Simulation summary

We ran rev-vdW-DF2 on the Ti(NH3)F3* fragmentation step giving TiF3* + NH3* on a TiN(100) slab with an N/Ti mixed termination (remark: this method puts whole depositions too far uphill) and found that its reaction energy at infinite separation of the adsorbed species is 0.35 eV.
When CHCHCCH2O* dissociation to CHCHCCHO* + H* at the (10-15) surface of ruthenium is calculated with r²SCAN+rVV10//rev-vdW-DF2 (remark: not checked against measurements), the reaction energy at infinite separation of the adsorbed species is -0.51 eV.
When the surface dissociation step SiI4* + * → SiI3* + I* on Ni/Si-terminated NiSi(111) is calculated with RPBE//rev-vdW-DF2 (remark: not checked against measurements), the reaction energy at infinite separation of the adsorbed species is -1.59 eV.
When H loss from cyclo[CH2CH2CH2CH2CH2CH2]* to the surface, giving cyclo[CH2CH2CH2CH2CH2CH]* + H*, on Rh(111) is calculated with RPBE//rev-vdW-DF2 (remark: not checked against measurements), the reaction energy at infinite separation of the adsorbed species is 0.44 eV.
When the reaction Mo(N(CH3)2)2* → Mo(CH3NCH2)(N(CH3)2)* + H* on Si-terminated hexagonal MoSi2(10-11) is calculated with rev-vdW-DF2 (remark: this method puts whole depositions too far uphill), the reaction energy at infinite separation of the adsorbed species is -0.02 eV.
We ran rev-vdW-DF2//r²SCAN+rVV10 on the etch step *AlBr + *Br → AlBr2(g) (the Al is an adatom, and takes Br from the terrace) on RuAl(110) with 4.0 Br per nm² on its terrace (A = 1.00 nm² per surface cell) (remark: not checked against measurements; its electronic state is in doubt; r2SCAN+rVV10's magnetism here may be an artefact) and found that its energy change to the adsorbed product in its lowest-energy binding mode found is 0.33 eV.
When the reaction F* + BF2* → BF3 (ligand's removal by a reducing agent's fragment; following BF3 → BF2* + F*; the grafted B is bonded to one Ir of the surface) on clean Ir(111) (lateral cell area of 1.02 nm²) is calculated with rev-vdW-DF2//r²SCAN+rVV10 (remark: not checked against measurements), the energy change of reaction, final state = separated products is -0.73 eV, the surface reaction energy excluding product desorption is -0.91 eV and the desorption energy of the volatile product is 0.18 eV.
We ran HSE06-D3(BJ)//r²SCAN+rVV10 on the reaction P (adatom) + Si (top layer) → P (top layer) + Si (adatom) (an adatom's exchange into the top layer) on adsorbate-free Si(001)-(2×1) strained biaxially by −1.5% in the surface plane (lateral cell area of 2.29 nm²) (remark: not checked against measurements; its electronic state is in doubt) and found that its ΔE_rxn is 0.19 eV.
When the reaction Ru(tmm)(CO)3* → Ru(CO)3* + tmm* on Ru/Si-terminated CsCl-type RuSi(110) (tmm: trimethylenemethane) is calculated with r²SCAN+rVV10//rev-vdW-DF2 (remark: this method puts whole depositions too far uphill), the reaction energy at infinite separation of the adsorbed species is -2.06 eV.
We ran RPBE//rev-vdW-DF2 on the reaction Mo(NH2)(Cp)* + H* → Mo(NH2)* + CpH* on Mo/N-terminated β-Mo2N(001) (remark: this method puts whole depositions too far uphill) and found that its reaction energy at infinite separation of the adsorbed species is 1.04 eV.
When the reaction HfCl4 → HfCl3* + Cl* at a full inhibitor layer of aniline (bound by aniline → C6H6N* + H*; 4.5 per nm²) on bare C54-TiSi2(001) (1.57 nm² cell) is calculated with rev-vdW-DF2//r²SCAN+rVV10 (remark: not checked against measurements; the inhibitors move aside, over an unknown barrier; the slab has a lower form), the ΔE_rxn (separated reactants → adsorbed products) is 1.52 eV.
We ran r²SCAN+rVV10 on the ligand transfer F* + Hacac → acac* + HF, which hands acac to a top Si atom (originally bonded to 3 O and 1 F) on (101) surface of α-cristobalite SiO2 with 4.9 F/nm² (A = 1.63 nm² per surface cell) (remark: not checked against measurements; the product has a lower form) and found that its reaction energy ΔE = E(separated products) − E(separated reactants) is 0.88 eV and its energy to desorb the gaseous product is 0.55 eV.
When the reaction Ta(N(CH3)2)4(NH)* → Ta(N(CH3)2)4* + NH* on N-terminated ε-TaN(10-11) is calculated with r²SCAN+rVV10//rev-vdW-DF2 (remark: this method puts whole depositions too far uphill), the reaction energy at infinite separation of the adsorbed species is -0.37 eV.
We ran r²SCAN+rVV10//rev-vdW-DF2 on the reaction Mo(CH3)F5* → MoF5* + CH3* on Mo(321) (remark: this method puts whole depositions too far uphill) and found that its reaction energy at infinite separation of the adsorbed species is -1.69 eV.
When the reaction Co(CH3CH(CH3)NC(CH2)NCH(CH3)CH3)(iPr-amd)* → Co(iPr-amd)* + CH3CH(CH3)NC(CH2)NCH(CH3)CH3* on Si-terminated CoSi2(111) (iPr-amd: N,N'-diisopropylacetamidinate) is calculated with r²SCAN+rVV10//rev-vdW-DF2 (remark: this method puts whole depositions too far uphill), the reaction energy at infinite separation of the adsorbed species is -1.21 eV.
We ran r²SCAN+rVV10 on the reaction N-H* + HfCl4 → N-HfCl3* + HCl at a full inhibitor layer of butanoic acid (bound by nPrCOOH + NH2* → C4H7O2* + NH3; 4.3 per nm²) on amorphous Si3N4 with 4.3 NH2 and 4.3 NH per nm² (1.16 nm² cell) (remark: not checked against measurements; its edge-sharing tetrahedra may be unusually reactive; one patch of a glass that a learned potential made; the slab has a lower form) and found that its net reaction energy with reactants and products at infinite separation is -0.09 eV.
When cyclo[C(O)CCCHCHCHCHCH]* → CCCHCHCHCHCHCO* on Cu(111) is calculated with rev-vdW-DF2 (remark: not checked against measurements), the reaction energy at infinite separation of the adsorbed species is 0.29 eV.
When Ti(CH3CH(CH2)CH3)Cl3* + H* → TiCl3* + CH3CH(CH3)CH3* on the Al-terminated Al3Ti(110) surface is calculated with r²SCAN+rVV10//rev-vdW-DF2 (remark: this method puts whole depositions too far uphill; may include the slab's own magnetism), the reaction energy at infinite separation of the adsorbed species is -0.38 eV.
We ran r²SCAN+rVV10//rev-vdW-DF2 on the reaction AlH(hfac)* → Al(hfac)* + H* on Al-terminated θ-CuAl2(001) (hfac: hexafluoroacetylacetonate) (remark: this method puts whole depositions too far uphill) and found that its reaction energy at infinite separation of the adsorbed species is 0.74 eV.
When CH2OH* → CHOH* + H* on the Si-terminated Mo3Si(110) surface is calculated with RPBE//rev-vdW-DF2 (remark: not checked against measurements), the reaction energy at infinite separation of the adsorbed species is 0.71 eV.
We ran rev-vdW-DF2 on the reaction SiH2I2* → SiHI2* + H* on Si-terminated TiSi(210) (axes b < c < a) (remark: not checked against measurements; a bond is so stretched that an adsorbate may be little more than its pieces) and found that its reaction energy at infinite separation of the adsorbed species is -0.22 eV.
We ran RPBE//rev-vdW-DF2 on the reaction WH* → W* + H* on W(110) (remark: this method puts whole depositions too far uphill) and found that its reaction energy at infinite separation of the adsorbed species is -0.27 eV.
When the reaction In-O + HF → In-F + H-O of one molecule with one In-O bond in amorphous In2O3 (at one 2.08 Å bond picked for a low transition state, with the attacked In bonded to 5 O, and the leaving O to 3 In at angles of 118° and 119° to the bond) is calculated with r²SCAN on r²SCAN+rVV10 geometries (remark: the same calculation in r2SCAN+rVV10 missed its lab check on reaction energies; a learned potential made the glass; other bonds change too; the search is unsure in glasses with a metal; the molecule falls apart with no barrier; the attacked bond doesn't fully break; the energy may include a settling of the glass), the ΔE_rxn (vs. free molecule + empty glass, negative = favourable) is -0.85 eV.
We ran ωB97M-V//r²SCAN+rVV10 on the reaction Si-H* + HfCl4 → Si-HfCl3* + HCl on 4H-SiC(0001), with one H on each top Si atom (0.98 nm² cell) (remark: not checked against measurements; on the hexagonally stacked one of this polytype's two terraces) and found that its ΔE_rxn (separated reactants → adsorbed products) is 1.88 eV, its net reaction energy with reactants and products at infinite separation is 2.09 eV and its ΔE_des (gaseous product) is 0.21 eV.